{"formula": "orthorhombic Fe2ScLiP2", "sg": "Pmn21", "xc": "r2SCAN meta-GGA", "magnetization M [Bohr magnetons per atom]": 0.00}
{"formula": "tetragonal Tl2Cs3Cl5", "sg": "P4/mmm", "xc": "r2SCAN+rVV10", "magnetization M [Bohr magnetons per atom]": 0.00}
{"formula": "monoclinic WNiSr2O6", "sg": "P2", "xc": "r2SCAN+U", "magnetization M [Bohr magnetons per atom]": 0.00}
{"formula": "tetragonal MgSrC4", "sg": "P42/nnm", "xc": "r2SCAN meta-GGA", "magnetization M [Bohr magnetons per atom]": 0.00}
{"formula": "Sr2CoH6", "sg": "Fm-3m", "xc": "r2SCAN meta-GGA", "magnetization M [Bohr magnetons per atom]": 0.00}
{"formula": "cubic Au3KS2", "sg": "P213", "xc": "HSEsol", "magnetization M [Bohr magnetons per atom]": 0.00}
{"formula": "monoclinic MnFeO4H2", "sg": "P21", "xc": "r2SCAN+U", "magnetization M [Bohr magnetons per atom]": 0.00}
{"formula": "monoclinic Mo2Fe3Tl2O11", "sg": "C2", "xc": "r2SCAN meta-GGA", "magnetization M [Bohr magnetons per atom]": 0.22}
{"formula": "hexagonal MoW3C4", "sg": "P-6m2", "xc": "DFT (PBE)", "magnetization M [Bohr magnetons per atom]": 0.00}
{"formula": "tetragonal RhMn2Li3P3", "sg": "P4/nmm", "xc": "r2SCAN meta-GGA", "magnetization M [Bohr magnetons per atom]": 0.00}
{"formula": "PbF2", "sg": "I4/mmm", "xc": "DFT (PBE)", "magnetization M [Bohr magnetons per atom]": 0.00}
{"formula": "Te", "sg": "P-3m1", "xc": "r2SCAN+rVV10", "magnetization M [Bohr magnetons per atom]": 0.00}
{"formula": "hexagonal PtNiY", "sg": "P63/mmc", "xc": "r2SCAN meta-GGA", "magnetization M [Bohr magnetons per atom]": 0.00}
{"formula": "hexagonal Be3Y2CaSi3", "sg": "P-62m", "xc": "r2SCAN meta-GGA", "magnetization M [Bohr magnetons per atom]": 0.00}
{"formula": "ScNiGe", "sg": "Pnma", "xc": "r2SCAN meta-GGA", "magnetization M [Bohr magnetons per atom]": 0.00}
{"formula": "tetragonal PdNiCs2F6", "sg": "P4/mmm", "xc": "r2SCAN+U", "magnetization M [Bohr magnetons per atom]": 0.00}
{"formula": "Ba2CaAs2", "sg": "Ibam", "xc": "DFT (PBE)", "magnetization M [Bohr magnetons per atom]": 0.00}
{"formula": "orthorhombic W2Ba4Na2O11", "sg": "Amm2", "xc": "r2SCAN meta-GGA", "magnetization M [Bohr magnetons per atom]": 0.00}
{"formula": "FrAlHBr3", "sg": "Pnma", "xc": "r2SCAN+rVV10", "magnetization M [Bohr magnetons per atom]": 0.00}
{"formula": "NbNI", "sg": "Pmmn", "xc": "r2SCAN+D3", "magnetization M [Bohr magnetons per atom]": 0.00}
{"formula": "monoclinic AgNO3", "sg": "P21/m", "xc": "r2SCAN meta-GGA", "magnetization M [Bohr magnetons per atom]": 0.00}
{"formula": "monoclinic TiLi2S3", "sg": "C2/m", "xc": "HSE06 hybrid DFT", "magnetization M [Bohr magnetons per atom]": 0.00}
{"formula": "monoclinic SnBa5Br6", "sg": "C2/m", "xc": "r2SCAN+rVV10", "magnetization M [Bohr magnetons per atom]": 0.00}
{"formula": "cubic Mn7Li5Ge4", "sg": "P-43m", "xc": "DFT (PBE)", "magnetization M [Bohr magnetons per atom]": 0.12}
{"formula": "hexagonal Al2CsF7", "sg": "P6/m", "xc": "r2SCAN+rVV10", "magnetization M [Bohr magnetons per atom]": 0.00}
{"formula": "cubic TlSbO3", "sg": "Fd-3m", "xc": "r2SCAN meta-GGA", "magnetization M [Bohr magnetons per atom]": 0.00}
{"formula": "cubic NbN", "sg": "F-43m", "xc": "r2SCAN meta-GGA", "magnetization M [Bohr magnetons per atom]": 0.00}
{"formula": "FeGa2O4", "sg": "I41/amd", "xc": "r2SCAN+U+rVV10", "magnetization M [Bohr magnetons per atom]": 0.00}
{"formula": "monoclinic Y2BaSe4", "sg": "Pm", "xc": "HSEsol", "magnetization M [Bohr magnetons per atom]": 0.00}
{"formula": "orthorhombic CrNi4Cl10", "sg": "Pnnm", "xc": "r2SCAN+U+rVV10", "magnetization M [Bohr magnetons per atom]": 0.00}
{"formula": "monoclinic AlBP2O8", "sg": "C2", "xc": "r2SCAN meta-GGA", "magnetization M [Bohr magnetons per atom]": 0.00}
{"formula": "orthorhombic CrAgLiO4", "sg": "Cmcm", "xc": "r2SCAN meta-GGA", "magnetization M [Bohr magnetons per atom]": 0.00}